According to GGA-PBEsol, a (010)-oriented Mn₂Rh₃Si surface (Cmmm, no. 65) (12.6 Å film) has a work function φ of 4.80 eV. According to GGA-PBEsol, Ta substituting for Zr (site 1 of 2) in HfZr6In (P-6m2) (8.33% Ta) has a DOS near E_F (about ±0.4 eV) of 1.010 states/eV per atom. At the r²SCAN level, a (111)-oriented WIr₃ surface (Pm-3m, no. 221) (8.9 Å film) shows a DOS near E_F (about ±0.2 eV) of 0.616 states/eV per atom. According to rVV10, a neutral C interstitial in SnGe2C (P-6m2) (32-atom cell, from the pure elements) (remark: doubtful: it includes the strain energy of another functional's geometry) has an E_form of 3.59 eV.